Simulation summary

We ran PW6B95-D3(BJ)//ωB97X-D3(BJ) on the NbBr5···CH3OH precursor complex on the gas-phase protolysis pathway to Nb(CH3O)Br4 + HBr (multiplicity = 1) (remark: not checked against measurements) and found that its relative enthalpy at 298 K (vs. separated reactants) is -72.9 kJ mol⁻¹.

When the complex of RhH(CO)2 with SiHCl3 formed when RhCl(CO)2 and SiH2Cl2 exchange ligands in the gas phase (multiplicity = 1) is calculated with r²SCAN-D4//ωB97X-D3(BJ) (remark: not checked against measurements), the relative enthalpy at 298 K (vs. separated reactants) is -105.7 kJ mol⁻¹.

We ran PW6B95-D3(BJ)//ωB97X-D3(BJ) on the reactant complex of the gas-phase reaction Ru(C2H5)Cp(CO) + Si(OH)2(OSiH3)2 → RuH(OSi(OH)(OSiH3)2)(C2H5)Cp(CO) (singlet; second reactant: a molecular model of a geminal silanol; surface modeled: silica) (remark: not checked against measurements) and found that its relative enthalpy at 298 K (vs. separated reactants) is -43.7 kJ mol⁻¹.

When the product complex of the gas-phase reaction Hf(N(CH3)2)3Cp + cyclo[NHSiH2NHSiH2] → Hf(cyclo[NSiH2NHSiH2])(N(CH3)2)2Cp + HN(CH3)2 (singlet; second reactant: a molecular model of a silazane ring of two Si; surface modeled: silicon nitride) is calculated with r²SCAN-D4//ωB97X-D3(BJ) (remark: not checked against measurements; a structure keeps a stray imaginary mode), the relative enthalpy at 298 K (vs. separated reactants) is -71.8 kJ mol⁻¹.

When an intermediate formed when RuCl4 undergoes gas-phase ligand exchange with BH3 to yield RuHCl3 and BH2Cl (2S+1 = 1, both reactant-side and product-side bonds present) is calculated with PW6B95-D3(BJ)//ωB97X-D3(BJ) (remark: not checked against measurements; a ground state's spin is unsure), the relative enthalpy at 298 K (vs. separated reactants) is -98.7 kJ mol⁻¹.

When the AlF3···H2O2 precursor complex on the gas-phase protolysis pathway to Al(OOH)F2 + HF (multiplicity = 1) is calculated with r²SCAN-D4//ωB97X-D3(BJ) (remark: not checked against measurements), the relative enthalpy at 298 K (vs. separated reactants) is -122.1 kJ mol⁻¹.

We ran PW6B95-D3(BJ)//ωB97X-D3(BJ) on the reactant complex of the gas-phase reaction Ru(C2H5)Cp(CO)2 + Si(O)(OSiH3)3 → Ru(CH3CH)Cp(CO)2 + Si(OH)(OSiH3)3 (doublet; second reactant: a molecular model of a non-bridging oxygen, which is an Si-O radical; surface modeled: silica) (remark: not checked against measurements) and found that its relative enthalpy at 298 K (vs. separated reactants) is -108.0 kJ mol⁻¹.

We ran PBE0-D3(BJ)//ωB97X-D3(BJ) on the reactant complex of the gas-phase reaction Hf(CH3O)(MeCp)2(CH3) + B(OH)(OSiH3)2 → Hf(OB(OSiH3)2)(CH3O)(MeCp)(CH3) + MeCpH (singlet; second reactant: a molecular model of boron's hydroxyl; surface modeled: silica; MeCpH: 1-methylcyclopentadiene) (remark: not checked against measurements) and found that its relative enthalpy at 298 K (vs. separated reactants) is -59.6 kJ mol⁻¹.

When the reactant complex of the gas-phase silylation Cu(Me-amd) + SiH4 → Cu(SiH3) + HMe-amd (singlet; HMe-amd: N,N'-dimethylacetamidine, Me-amd: N,N'-dimethylacetamidinate) is calculated with PW6B95-D3(BJ)//ωB97X-D3(BJ) (remark: not checked against measurements), the relative enthalpy at 298 K (vs. separated reactants) is -87.7 kJ mol⁻¹.

When the reactant complex (RC) of the oxidative addition PtCl2(CO)(g) + Si2H6(g) → Pt(SiH3)2Cl2(CO)(g) (multiplicity = 1) is calculated with ωB97M-V//ωB97X-D3(BJ) (remark: not checked against measurements), the relative enthalpy at 298 K (vs. separated reactants) is -137.7 kJ mol⁻¹.

We ran PBE0-D3(BJ)//ωB97X-D3(BJ) on an intermediate of the gas-phase addition MoO2I2 + BH3 → MoH(O)(BH2O)I2 (singlet, with both the old and the new bonds) (remark: not checked against measurements) and found that its relative enthalpy at 298 K (vs. separated reactants) is -101.7 kJ mol⁻¹.

When the reactant complex of the gas-phase reaction Al(CH3CH(CH3)O)(CH3)2 + Si(NH2)(OSiH3)3 → Al(NHSi(OSiH3)3)(CH3CH(CH3)O)(CH3) + CH4 (singlet; second reactant: a molecular model of an amino group on oxide; surface modeled: silicon oxynitride) is calculated with ωB97M-V//ωB97X-D3(BJ) (remark: not checked against measurements), the relative enthalpy at 298 K (vs. separated reactants) is -113.6 kJ mol⁻¹.

We ran r²SCAN-D4//ωB97X-D3(BJ) on the product complex of the gas-phase silylation Pt(MeCp)(CH3)3 + SiH4 → Pt(SiH3)(CH3)3 + MeCpH (singlet; MeCpH: 1-methylcyclopentadiene) (remark: not checked against measurements) and found that its relative enthalpy at 298 K (vs. separated reactants) is -22.1 kJ mol⁻¹.

We ran ωB97M-V//ωB97X-D3(BJ) on the reactant complex of the gas-phase reaction CoCp(CO) + Si(OH)(OSiH3)3 → CoH(OSi(OSiH3)3)Cp(CO) (triplet; second reactant: a molecular model of a lone silanol; surface modeled: silica) (remark: not checked against measurements) and found that its relative enthalpy at 298 K (vs. separated reactants) is -46.4 kJ mol⁻¹.

We ran PW6B95-D3(BJ)//ωB97X-D3(BJ) on the product complex of the gas-phase abstraction MoCl4 + SiH3 → MoCl3 + SiH3Cl (quartet) (remark: not checked against measurements) and found that its relative enthalpy at 298 K (vs. separated reactants) is -133.0 kJ mol⁻¹.

When an intermediate formed when NbF5 undergoes gas-phase ligand exchange with BH3 to yield NbHF4 and BH2F (2S+1 = 1, both reactant-side and product-side bonds present) is calculated with PW6B95-D3(BJ)//ωB97X-D3(BJ) (remark: not checked against measurements), the relative enthalpy at 298 K (vs. separated reactants) is -62.6 kJ mol⁻¹.

When the reactant complex (RC) for HF + Si(OCH3)(OSiH3)3 → CH3OH + SiF(OSiH3)3 in the gas phase (singlet; second reactant: a molecular model of a methoxy group; surface modeled: silica) is calculated with PBE0-D3(BJ)//ωB97X-D3(BJ) (remark: not checked against measurements), the relative enthalpy at 298 K (vs. separated reactants) is -35.2 kJ mol⁻¹.

We ran ωB97M-V//ωB97X-D3(BJ) on the reactant complex of the gas-phase protolysis ScBr3 + HCOOH → Sc(HCOO)Br2 + HBr (singlet) (remark: not checked against measurements) and found that its relative enthalpy at 298 K (vs. separated reactants) is -152.5 kJ mol⁻¹.

We ran r²SCAN-D4//ωB97X-D3(BJ) on the reactant complex of the gas-phase reaction Hf(CH3)2Cp2 + HOSiH2OSiH2OH → Hf(OSiH2OSiH2OH)(CH3)Cp2 + CH4 (singlet; second reactant: a molecular model of a pair of neighbouring silanols; surface modeled: silica) (remark: not checked against measurements) and found that its relative enthalpy at 298 K (vs. separated reactants) is -27.2 kJ mol⁻¹.

We ran ωB97M-V//ωB97X-D3(BJ) on the reactant complex of the gas-phase protolysis MoOCl3 + CH3OH → MoO(CH3O)Cl2 + HCl (doublet) (remark: not checked against measurements) and found that its relative enthalpy at 298 K (vs. separated reactants) is -102.2 kJ mol⁻¹.

We ran PW6B95-D3(BJ)//ωB97X-D3(BJ) on the product complex of the gas-phase protolysis MoCp(CO)2(NO) + CH3OH → Mo(CH3O)(CO)2(NO) + CpH (multiplicity = 1) (remark: not checked against measurements) and found that its relative enthalpy at 298 K (vs. separated reactants) is 80.6 kJ mol⁻¹.

We ran PBE0-D3(BJ)//ωB97X-D3(BJ) on the precursor complex in the gas-phase ligand metathesis of RuF5 with SiH2Cl2 giving RuClF4 and SiH2ClF (total spin 3/2) (remark: not checked against measurements) and found that its relative enthalpy at 298 K (vs. separated reactants) is -81.2 kJ mol⁻¹.

When the entrance complex for the MoO2I + SiCl3I abstraction channel of the gas-phase MoO2I2 + SiCl3 reaction (spin doublet) is calculated with PW6B95-D3(BJ)//ωB97X-D3(BJ) (remark: not checked against measurements), the relative enthalpy at 298 K (vs. separated reactants) is -31.7 kJ mol⁻¹.

We ran PW6B95-D3(BJ)//ωB97X-D3(BJ) on the reactant complex of the gas-phase ligand exchange Sn(N(CH3)2)4 + AlH3 → SnH(N(CH3)2)3 + AlH2(N(CH3)2) (multiplicity = 1) (remark: not checked against measurements) and found that its relative enthalpy at 298 K (vs. separated reactants) is -149.7 kJ mol⁻¹.